First-principles data

We ran r²SCAN+U on La3CeO6 (R-3) and found that its in-plane electron effective mass m*$_{ab}$ is 0.67 mₑ and its c-axis electron effective mass is 0.56 mₑ.

When USc$_2$K$_3$Se$_6$ (C2/m, #12) is calculated with r²SCAN+rVV10, the electron effective mass along b is 0.61 mₑ, the effective mass of electrons at an angle of 5° to the normal of the (100) plane is 0.64 mₑ and the electron effective mass along a direction 5° from [001] is 1.1 mₑ.

When Pd$_2$YF$_{11}$ (I4/mcm, #140) is calculated with r2SCAN, the in-plane electron effective mass m*$_{ab}$ is 2.0 mₑ and the c-axis electron effective mass is 0.94 mₑ.

When HfThN$_2$Se (P2$_1$/m, #11) is calculated with r2SCAN, the effective electron mass at 13° to the ab-plane normal is 0.76 mₑ, the electron effective mass along b is 0.93 mₑ and the m$_e$* at 13° from a is 2.5 mₑ.

When NpHfN2Te (P21/m) is calculated with r2SCAN, the electron effective mass along b is 5.8 mₑ, the effective electron mass at 9° to the [10$\bar{1}$] direction is 7.0 mₑ and the effective electron mass at 15° to the [101] direction is 22 mₑ.

We ran r2SCAN on PuBeLaN$_3$ (P$\bar{1}$, #2) and found that its effective electron mass at 24° to the [1$\bar{1}$1] direction is 0.95 mₑ, its effective electron mass along a direction 14° from [010] is 1.9 mₑ and its effective mass of electrons at an angle of 18° to the normal of the (100) plane is 3.1 mₑ.

When Ti$_2$Mg$_2$CaO$_7$ (Cmc2$_1$, #36) is calculated with r2SCAN, the c-axis electron effective mass is 0.63 mₑ, the electron effective mass along b is 0.83 mₑ and the electron effective mass along a is 47 mₑ.

We ran r²SCAN+rVV10 on NpLiRbBr$_6$ (P$\bar{3}$1c, #163) and found that its in-plane electron effective mass m*$_{ab}$ is 34 mₑ.

We ran r2SCAN on Dion–Jacobson layered perovskite Nb$_2$BiRbO$_7$ and found that its c-axis electron effective mass is 0.52 mₑ and its electron effective mass along b is 0.67 mₑ.

We ran r²SCAN+rVV10 on C$_{16}$H$_{17}$NSi (P2$_1$/m, #11) and found that its effective electron mass at 12° to the ab-plane normal is 1.2 mₑ, its m$_e$* at 12° from a is 2.1 mₑ and its electron effective mass along b is 2.7 mₑ.

When Ce$_2$Ba$_3$O$_5$F$_2$ (I4/mmm, #139) is calculated with r²SCAN+U, the in-plane electron effective mass m*$_{ab}$ is 0.63 mₑ and the c-axis electron effective mass is 5.0 mₑ.

When NbVS4 (Cmm2) is calculated with r²SCAN+rVV10, the electron effective mass along a is 2.1 mₑ, the c-axis electron effective mass is 2.8 mₑ and the electron effective mass along b is 6.4 mₑ.

When Mo$_2$PaZnO$_8$ (I$\bar{4}$, #82) is calculated with r²SCAN+U, the in-plane electron effective mass m*$_{ab}$ is 4.4 mₑ and the c-axis electron effective mass is 8.3 mₑ.

We ran r²SCAN+rVV10 on CuSrCsBr$_4$ (P2$_1$/m, #11) and found that its c-axis electron effective mass is 0.33 mₑ, its electron effective mass along b is 0.35 mₑ and its conduction-band effective mass along the bc-plane normal is 0.38 mₑ.

We ran r²SCAN+rVV10 on TlZnSb (Pnma, #62) and found that its c-axis electron effective mass is 0.14 mₑ, its electron effective mass along b is 0.17 mₑ and its electron effective mass along a is 0.32 mₑ.

When Ca2VWO6 (P21/c) is calculated with r²SCAN+U, the electron effective mass along b is 0.79 mₑ, the electron effective mass along a is 0.97 mₑ and the out-of-plane (⊥ ab) electron effective mass m* is 28 mₑ.

We ran r2SCAN on AcPO$_4$ (P2$_1$/c, #14) and found that its m$_e$* at 15° from a is 0.39 mₑ, its electron effective mass along b is 0.43 mₑ and its effective electron mass at 15° to the ab-plane normal is 0.44 mₑ.

We ran r2SCAN on InK$_3$O$_3$ (P$\bar{1}$, #2) and found that its effective electron mass along a direction 21° from [010] is 0.44 mₑ, its effective electron mass at 12° to the [101] direction is 0.47 mₑ and its effective electron mass at 15° to the [11$\bar{1}$] direction is 0.54 mₑ.

When PuAgNaCl$_6$ (P$\bar{3}$1c, #163) is calculated with r²SCAN+rVV10, the in-plane electron effective mass m*$_{ab}$ is 21 mₑ.

We ran r²SCAN+rVV10 on C$_{20}$H$_{20}$N$_4$ (P$\bar{1}$, #2) and found that its effective electron mass along a direction 5° from [010] is 4.6 mₑ, its electron effective mass along a direction 16° from [001] is 14 mₑ and its effective mass of electrons at an angle of 5° to the normal of the (100) plane is 26 mₑ.

We ran r²SCAN+rVV10 on AsSe$_2$ (C2, #5) and found that its electron effective mass along a direction 21° from [001] is 0.57 mₑ, its effective mass of electrons at an angle of 21° to the normal of the (100) plane is 0.81 mₑ and its electron effective mass along b is 1.3 mₑ.

When BaPbP2O7 (Pnma) is calculated with r2SCAN, the electron effective mass along b is 1.4 mₑ, the electron effective mass along a is 1.5 mₑ and the c-axis electron effective mass is 26 mₑ.

When C8H11N4NaO8 (P-1) is calculated with r²SCAN+rVV10, the electron effective mass along a is 4.5 mₑ and the electron effective mass along a direction 11° from [001] is 33 mₑ.

When PtSrBaO$_3$ (C2/m, #12) is calculated with r2SCAN, the electron effective mass along b is 0.15 mₑ, the effective mass of electrons at an angle of 5° to the normal of the (100) plane is 10 mₑ and the electron effective mass along a direction 5° from [001] is 22 mₑ.

We ran r2SCAN on Mg(HSeO3)2 (P21/c) and found that its effective mass of electrons at an angle of 7° to the normal of the (100) plane is 1.3 mₑ, its electron effective mass along b is 2.2 mₑ and its electron effective mass along a direction 7° from [001] is 3.4 mₑ.

We ran r2SCAN on Ba$_2$K$_{14}$O$_9$ (P$\bar{3}$, #147) and found that its in-plane electron effective mass m*$_{ab}$ is 0.47 mₑ and its c-axis electron effective mass is 0.48 mₑ.

When monoclinic NbSmO$_4$ is calculated with r2SCAN, the electron effective mass along a direction 12° from [001] is 1.0 mₑ, the effective mass of electrons at an angle of 12° to the normal of the (100) plane is 1.9 mₑ and the electron effective mass along b is 2.5 mₑ.

We ran r²SCAN+rVV10 on C$_{16}$H$_{22}$N$_{10}$O$_{10}$ (P$\bar{1}$, #2) and found that its m$_e$* at 6° from a is 19 mₑ and its effective electron mass at 8° to the ab-plane normal is 28 mₑ.

When ZnPt(CN)4 (P42/mcm) is calculated with r2SCAN, the in-plane electron effective mass m*$_{ab}$ is 3.5 mₑ.

When CaRbCs$_2$F$_5$ (Immm, #71) is calculated with r2SCAN, the electron effective mass along b is 0.48 mₑ, the electron effective mass along a is 0.49 mₑ and the c-axis electron effective mass is 0.65 mₑ.

When UCrSe$_4$ (P2/m, #10) is calculated with r²SCAN+rVV10, the electron effective mass along b is 2.2 mₑ and the electron effective mass along a is 5.9 mₑ.

When Ba$_3$O$_5$C (I4/mcm, #140) is calculated with r2SCAN, the in-plane electron effective mass m*$_{ab}$ is 1.0 mₑ and the c-axis electron effective mass is 0.52 mₑ.